{"formula": "cubic F3 Mn1 Na1", "sg": "Pm-3m", "xc": "r2SCAN+U", "density [g/cm³]": 3.16, "decomposition energy (negative if stable) [meV/atom]": 112, "expt.": "F3 Mn1 Na1 (Pnma): density = 3.48 g/cm³"}
{"formula": "rhombohedral Ba2 Cu2 Se1 Te2", "sg": "R-3m", "xc": "DFT-PBE", "density [g/cm³]": 5.78, "decomposition energy (negative if stable) [meV/atom]": 69, "energy of cohesion [eV/atom]": 3.67}